First-principles data

MgZn7Te8 (Pm) by HSE06@PBE → theoretical band gap 2.22 eV
InGa$_{2}$As$_{3}$ (P3m1, trigonal), +1.6% equibiaxial strain in (10$\bar{1}$0) by GFN1-xTB (tight binding) → frequency of the lowest Γ-point optical mode (negative values denote imaginary frequencies) 28.70 1/cm
MgPb (Pmma, orthorhombic), +1.5% equibiaxial strain in (001) by revPBE → mean Fermi speed 11.22 10⁵ m/s
Sn3Ge7 (R3m) by PET-OMAD-S (machine-learned potential) → G$_{VRH}$ 27.65 GPa, Young's modulus E in the Hill approximation 70.66 GPa, C$_{11}$ 93.09 GPa, C$_{12}$ 34.16 GPa, C$_{13}$ 29.86 GPa, C$_{33}$ 102.5 GPa
Lu2YSc3O9 (P3m1), -1.5% biaxial strain in the (0001) plane by DFT-PBEsol → CBM effective mass 1.30 mₑ
ordered Ga$_{0.5}$Al$_{0.5}$BN$_{2}$ (Cm, monoclinic), -1% equibiaxial strain in (100) by DFT (LDA) → CBM effective mass 0.62 mₑ
auricupride (AuCu$_{3}$), +2% strain applied along the [001] axis by DFT-PBE → mean density of states in a window of roughly ±0.2 eV centred on E$_{F}$ 0.297 states/eV per atom, mean Fermi speed 8.322 10⁵ m/s
ordered Sn$_{0.5}$Ge$_{0.5}$O$_{2}$ (P2$_{1}$/c, monoclinic) by DFT-PBEsol → a-axis lattice constant 5.474 angstrom, lattice parameter b 4.636 angstrom, c-axis length 5.487 angstrom, theoretical density 6.572 g/cm³, average nearest-neighbour interatomic distance 1.919 angstrom, lattice angle β of the conventional cell 112.1 deg
Al3P2As (P3m1) by DFT-PBE → CBM effective mass 0.33 mₑ
CaPd$_{2}$As$_{2}$ (I4/mmm, tetragonal) by DFT-PBE → ρ$_{0λ}$ along c 10.48 10⁻¹⁶ Ω m²
Si$_{3}$C$_{5}$ (P$\bar{4}$3m, cubic), under biaxial strain of -2.25% in the (001) plane, other dimensions fixed by SevenNet-l3i5 (machine-learned potential) → energy relative to the unstrained structure 19.33 meV atom⁻¹, average of the two in-plane principal stresses (tension taken as positive) -15.29 GPa
P2TaNbO8 (Pm) by revTPSS (remark: doubtful: it includes the strain energy of another functional's geometry) → ΔH$_{f}$ -1.87 eV/atom